According to LDA, the ZrMoN2 (11-20) surface (P-6m2) (t_film = 7.5 Å) (remark: doubtful: it includes the strain energy of another functional's geometry) has a surface energy per unit area of 2.18 J m-2.

According to LDA, the HfZrC (100) surface (Pmn21) (t_film = 6.6 Å) has a surface energy per unit area of 2.76 J m-2.

According to PBE, the face-centered cubic strontium (001) surface (t_film = 15.0 Å) has a surface energy per unit area of 0.34 J m-2.

At the PET-OMat-S (machine-learned potential) level, the B2 ScAg (110) surface (Pm-3m) (t_film = 14.4 Å) shows a surface energy per unit area of 1.02 J m-2.

At the PET-MAD-S 1.6 (machine-learned potential) level, the (001) surface of Ag2CuAl2 (Immm) (13.6 Å film) shows a surface energy per unit area of 1.24 J m-2.

At the PET-OMat-S (machine-learned potential) level, the (001) surface of monoclinic ZrO2 (P21/c) (5.2 Å film) shows a surface energy per unit area of 1.07 J m-2. Experiment gives ZrO2 (monoclinic, P21/c) a mean surface energy of 3.4 J/m² (surface enthalpy, anhydrous surface, averaged over facets, calorimetry on nanoparticles).

According to PBEsol, the cadmium metal (001) surface (I4/mmm) (t_film = 13.1 Å) has a surface energy per unit area of 0.93 J m-2. Experimentally, Cd (phase not stated) has a mean surface energy of 0.67 J/m² (573 K).

According to r2SCAN+D3(BJ), the (11-20) surface of Al2CS (R3m) (3.5 Å film) (remark: doubtful: it includes the strain energy of another functional's geometry) has a surface energy per unit area of 0.90 J m-2.

At the PW91 level, the (110) surface of HfTiSi2 (P21/m) (15.1 Å film) (remark: doubtful: it includes the strain energy of another functional's geometry) shows a surface energy per unit area of 2.12 J m-2.

At the PW91 level, the (0001) surface of Sr3CrN3 (P63/m) (13.1 Å film) (remark: doubtful: it includes the strain energy of another functional's geometry) shows a surface energy per unit area of 0.63 J m-2.

At the PBE+D3(BJ) level, a (110)-oriented surface of stishovite (silicon dioxide) (t_film = 11.8 Å) (remark: doubtful: it includes the strain energy of another functional's geometry) shows a surface energy per unit area of 1.70 J m-2. Experimentally, SiO2 (phase not stated) has a mean surface energy of 0.307 J/m² (silica).

At the PBEsol level, the Li2AlGa2As (11-20) surface (P3m1) (t_film = 4.3 Å) shows a surface energy per unit area of 0.71 J m-2.

According to PBE, the niobium arsenide (110) surface (I41md) (t_film = 7.3 Å) (remark: doubtful: it includes the strain energy of another functional's geometry) has a surface energy per unit area of 1.81 J m-2.

According to PBE, the MoOs (11-20) surface (P-6m2) (t_film = 8.3 Å) (remark: doubtful: it includes the strain energy of another functional's geometry) has a surface energy per unit area of 2.99 J m-2.

According to PET-OMat-S (machine-learned potential), the monoclinic hafnium dioxide (001) surface (P21/c) (t_film = 7.8 Å) has a surface energy per unit area of 1.28 J m-2.

According to PBEsol, the ZB gallium(III) arsenide (110) surface (t_film = 8.0 Å) has a surface energy per unit area of 0.68 J m-2. As measured, it has a surface energy of 0.86 J/m² (zinc-blende, (110) face).